{"formula": "In2BaTe4", "sg": "#97", "xc": "PET-OMat-S (machine-learned potential)", "volume [Å³/atom]": 39.3}
{"formula": "Sb3Ga2P2As3", "sg": "#8", "xc": "r²SCAN", "remark": "doubtful: it relaxed to a cell whose proportions differ from the given one's by over 8%", "volume [Å³/atom]": 28.4}
{"formula": "Nb4Cr", "sg": "#87", "xc": "MACE-MPA-0 (machine-learned potential)", "lowest optical phonon at the zone centre (negative if imaginary) [cm⁻¹]": 137.3}
{"formula": "BiLa2Te", "sg": "#67", "case": "biaxially strained by -0.75% in the (001) plane", "xc": "PBEsol", "density of states within about 0.4 eV of the Fermi level [states/eV per atom]": 0.519, "energy relative to the unstrained cell [meV/atom]": 1.243, "mean in-plane stress, positive in tension [GPa]": -0.781}